{"formula": "LiH3NI", "sg": "P2_1", "xc": "DFT (LDA)", "electron effective mass [m0]": 0.37}
{"formula": "BeCN2", "sg": "I-42d", "case": "+0.75% biaxial strain in the (001) plane", "xc": "DFT (PBEsol)", "electron effective mass [m0]": 0.92}
{"formula": "SrAt2", "sg": "P-3m1", "xc": "rev-vdW-DF2", "electron effective mass [m0]": 0.21}
{"formula": "CoAsO4", "sg": "P2/m", "xc": "r²SCAN+rVV10", "electron effective mass [m0]": 1.06}
{"formula": "GaSBr", "sg": "Amm2", "xc": "SCAN+rVV10", "electron effective mass [m0]": 0.31}
{"formula": "Pb3SSeTe", "sg": "P3m1", "xc": "DFT (PBEsol)", "electron effective mass [m0]": 0.12}
{"formula": "C16H10ZnN4S4", "sg": "C2", "xc": "r²SCAN+D3(BJ)", "electron effective mass [m0]": 2.90}
{"formula": "BaVSbO6", "sg": "P312", "xc": "DFT (LDA)", "electron effective mass [m0]": 0.88}
{"formula": "LiScSeTe", "sg": "R3m", "xc": "hybrid DFT (HSE06)", "electron effective mass [m0]": 1.58}
{"formula": "KMg4PAs2", "sg": "P4/mmm", "case": "at 1 GPa", "xc": "DFT (LDA)", "electron effective mass [m0]": 0.37}
{"formula": "Sr4N2HCl", "sg": "R-3m", "xc": "DFT (r2SCAN)", "electron effective mass [m0]": 0.81}
{"formula": "RbF", "sg": "R3m", "xc": "SOGGA", "electron effective mass [m0]": 0.48}
{"formula": "C6H2B2Cl2Te4", "sg": "P-1", "case": "at 2 GPa", "xc": "optB88-vdW", "electron effective mass [m0]": 0.69}
{"formula": "C10Br8N2", "sg": "P21/c", "xc": "HSE06+D3(BJ)", "remark": "doubtful", "electron effective mass [m0]": 2.54}
{"formula": "Bi3SbV4O16", "sg": "P2", "case": "+1.6% biaxial strain in the (100) plane, other dimensions held", "xc": "DFT (r2SCAN)", "electron effective mass [m0]": 1.59}
{"formula": "NaAgTlAlS4", "sg": "I-4", "xc": "DFT (PBEsol)", "electron effective mass [m0]": 0.24}
{"formula": "Bi2YS4Cl", "sg": "C2/m", "xc": "vdW-DF3-opt1", "electron effective mass [m0]": 0.24}
{"formula": "wurtzite-derived Zn2PN3", "xc": "DFT (PBEsol)", "electron effective mass [m0]": 0.33}
{"formula": "Cs2PbF2Cl4", "sg": "I4/mmm", "xc": "DFT (PBEsol)", "electron effective mass [m0]": 0.66}
{"formula": "Rb3NbO4", "sg": "I-42m", "xc": "SCAN", "electron effective mass [m0]": 0.58}
{"formula": "CuPt-ordered Ga2PAs", "sg": "R3m", "case": "at 1 GPa", "xc": "GLLB-SC", "remark": "doubtful", "electron effective mass [m0]": 0.13}
{"formula": "β-Ge3N4", "case": "+3.6% shear strain between [1-100] and [11-20]", "xc": "DFT (r2SCAN)", "electron effective mass [m0]": 0.25}
{"formula": "BaNa2GeSSe3", "sg": "Cm", "case": "+2% biaxial strain in the (001) plane, other dimensions held", "xc": "DFT (r2SCAN)", "electron effective mass [m0]": 0.51}
{"formula": "Cs4F3Br", "sg": "Pmmm", "xc": "SOGGA11", "electron effective mass [m0]": 0.56}
{"formula": "AlAsO4", "sg": "C222_1", "case": "-1% biaxial strain in the (001) plane", "xc": "GLLB-SC", "electron effective mass [m0]": 0.63}
{"formula": "C6H10Br2HgN2S4", "sg": "P-1", "case": "at 1.5 GPa", "xc": "rVV10", "electron effective mass [m0]": 1.66}
{"formula": "Ba2Lu2O5", "sg": "P4/mmm", "xc": "DFT (r2SCAN)", "electron effective mass [m0]": 0.68}
{"formula": "Ta2O5", "sg": "I4/mmm", "xc": "DFT (r2SCAN)", "electron effective mass [m0]": 0.54}
{"formula": "K2Ti4O9", "sg": "C2/m", "case": "-1.2% uniaxial strain along [010]", "xc": "hybrid DFT (HSE06)", "remark": "doubtful: the k-points may have missed a band edge, or a crossing of bands", "electron effective mass [m0]": 2.28}
{"formula": "Hf4Ni4TlInSb2", "sg": "I-4", "xc": "DFT (PBEsol)", "remark": "doubtful", "electron effective mass [m0]": 0.46}
{"formula": "CsSrCaO6Br", "sg": "R3", "xc": "hybrid DFT (HSE06)", "electron effective mass [m0]": 0.78}
{"formula": "NaAgI6", "sg": "P-1", "xc": "hybrid DFT (HSE06)", "electron effective mass [m0]": 1.14}